DFT results

[DFT-LDA] Si, (110) surface, hydrogen-terminated film, 9.6 Å thick: surface energy relative to the bulk and H2 molecules = 0.040 J/m²
[GGA-PBE] hexagonal ordered Si0.5Ge0.5 [P63mc], (10-10) surface, hydrogen-terminated film, 6.8 Å thick (remark: doubtful: it includes the strain energy of another functional's geometry): surface energy relative to the bulk and H2 molecules = 0.210 J/m²
[PET-MAD-S 1.6 (machine-learned potential)] Ge, (110) surface, hydrogen-terminated film, 18.3 Å thick: surface energy relative to the bulk and H2 molecules = 0.448 J/m²
[vdW-DF] beta-SiC, (110) surface, hydrogen-terminated film, 9.3 Å thick (remark: doubtful: it includes the strain energy of another functional's geometry): surface energy relative to the bulk and H2 molecules = -0.055 J/m²